DFT results

Compound & Space group & System & Theory & Remark & Result \\
\hline
orthorhombic Cs$_2$MgI$_3$Cl & Immm & - & PBEsol & doubtful & hole effective mass (harmonic mean over directions) 3.737 m_0 \\
1T-VS$_2$ & - & [11$\bar{2}$0], [0001] shear strain component = +2.25% & r2SCAN & - & magnetic moment 0.3 μB per atom \\
rhombohedral In$_2$Al$_3$N$_5$ & R$\bar{3}$m & +2% uniaxial deformation along [11$\bar{2}$0], cell otherwise fixed & SCAN+rVV10 & - & calculated energy band gap 2.6 eV \\
Rb2I2Br3Cl & R3m & - & SG4 & - & longitudinal sound velocity v$_l$ (polycrystalline) 1.754 km/s; aggregate shear-wave velocity V$_S$ 0.909 km/s; Debye temperature Θ$_D$ from the average sound velocity 91.05 K \\
tetragonal ReAlSn & P4/nmm & - & HSE06 & - & calculated energy band gap 0.7 eV \\
tetragonal MgCd$_2$S$_3$ & I$\bar{4}$m2 & +1% axial strain in the [001] direction & PBEsol & - & energy relative to the unstrained structure 0.169 meV per atom; σ (uniaxial, tension positive) 0.273 GPa \\
monoclinic Mg$_3$Cd$_3$HfO$_8$ & C2/m & - & AM05 & - & ΔH$_{mix}$ relative to Mg$_6$HfO$_8$ (Fm$\bar{3}$m) and Cd$_6$HfO$_8$ (Fm$\bar{3}$m) 55.58 meV per atom \\
rhombohedral Hg$_5$Se$_2$Te$_3$ & R3m & - & LDA & - & average volume per atom 32 Å³ per atom \\
cubic CaMgAgY & F$\bar{4}$3m & - & LDA & - & D(E) averaged from about 0.2 eV below to about 0.2 eV above E$_F$ 0.771 states/eV per atom; average band velocity magnitude at E$_F$ 3.996 10⁵ m/s \\
hexagonal Mg$_6$RuIn$_2$ & P$\bar{6}$2m & - & HSE06 & - & calculated energy band gap 0.0 eV \\
rhombohedral LaHfN$_2$ & R$\bar{3}$m & - & HSE06 & without LO-TO splitting & highest Γ-point phonon frequency 576 cm^-1 \\
rhombohedral ZrOHI & R$\bar{3}$m & keeping the ThOHI lattice & r²SCAN+D3(BJ) & - & average nearest-neighbor distance ⟨d$_{NN}$⟩ 2.307 angstrom; average of the 7 shortest interatomic distances from the Zr site 2.308 angstrom \\